{"compound": "MnFe2Si", "space_group": "Fm-3m", "system": "Lu_Mn, 1 in 8", "method": "AM05", "remark": "doubtful: it includes the strain energy of another functional's geometry", "substitution energy [eV]": 0.6}